* an antiparallel bilayer of H-WTe2 on GaS midway between AbbA BaB and AbbA CbC stacking, sites lettered from the bottom, anions in capitals, strained to a common lattice: rev-vdW-DF2 (remark: not checked against measurements) electrostatic potential difference (vacuum above minus vacuum below) 13.5 mV
* parallel heterobilayer of MgCl2 on GaS with AbbA CaB stacking, site order bottom to top, uppercase = anion, coherently strained layers: HSE06-D3(BJ) on r2SCAN+rVV10 geometries (remark: not checked against measurements) electrostatic potential difference (vacuum above minus vacuum below) 79.0 mV
* bilayer of PtSSe (S-Pt-Se from the bottom) in AbC BaC stacking, stacking listed bottom to top, anions in uppercase: HSE06-D3(BJ) on r2SCAN+rVV10 geometries (remark: not checked against measurements) electrostatic potential difference (vacuum above minus vacuum below) 1295.9 mV
* anti-aligned MgBr2-on-HfSe2 bilayer in the AbC AcB registry, site order bottom to top, uppercase = anion, coherently strained layers: HSE06-D3(BJ) on r2SCAN+rVV10 geometries (remark: not checked against measurements) electrostatic potential difference (vacuum above minus vacuum below) 86.0 mV
* bilayer of HfSSe (S-Hf-Se from the bottom) in AbC CbA stacking, stacking listed bottom to top, anions in uppercase: optB86b-vdW (remark: not checked against measurements) electrostatic potential difference (vacuum above minus vacuum below) -59.8 mV
* bilayer of GaSe-type GaInSe2 (Se-Ga-In-Se from the bottom) on ZrSe2 midway between AbC AccA and AbC BaaB stacking, site order bottom to top, uppercase = anion, coherently strained layers: optB86b-vdW (remark: not checked against measurements) electrostatic potential difference (vacuum above minus vacuum below) -217.3 mV
* bilayer of MoSiGeN4 (N-Si-N-Mo-N-Ge-N from the bottom) on WSi2N4 in AbBcBbA CbBaBbC stacking, site order bottom to top, uppercase = anion, coherently strained layers: HSE06-D3(BJ) on r2SCAN+rVV10 geometries (remark: not checked against measurements) electrostatic potential difference (vacuum above minus vacuum below) -583.4 mV
* bilayer of SnSSe (S-Sn-Se from the bottom) midway between AbC AcB and AbC BaC stacking, stacking listed bottom to top, anions in uppercase: optB86b-vdW (remark: not checked against measurements) electrostatic potential difference (vacuum above minus vacuum below) 569.4 mV
* a bilayer of GaSe-type Ga2SSe (Se-Ga-Ga-S from the bottom) on HfS2 in AbC AccA stacking, sites lettered from the bottom, anions in capitals, strained to a common lattice: HSE06-D3(BJ) on r2SCAN+rVV10 geometries (remark: not checked against measurements) electrostatic potential difference (vacuum above minus vacuum below) -199.7 mV
* monolayer SnSSe on monolayer ZrS2, Se-Sn-S from the bottom, in the stacking halfway between AbC AbC and AbC BcA, site order bottom to top, uppercase = anion, coherently strained layers: rev-vdW-DF2 (remark: not checked against measurements) electrostatic potential difference (vacuum above minus vacuum below) -290.9 mV
* ZrSSe (S-Zr-Se from the bottom) on ZrS2 bilayer with both layers on AbC sites, site order bottom to top, uppercase = anion, coherently strained layers: rev-vdW-DF2 (remark: not checked against measurements) electrostatic potential difference (vacuum above minus vacuum below) -15.5 mV, in-plane rigid-layer mode frequency 19.7 1/cm, interlayer breathing frequency ω_LB in the rigid-layer model 39.6 1/cm
* parallel bilayer of CdI2-type ZnBr2 on ZrS2 in AbC CaB stacking, site order bottom to top, uppercase = anion, coherently strained layers: optB86b-vdW (remark: not checked against measurements) electrostatic potential difference (vacuum above minus vacuum below) 133.8 mV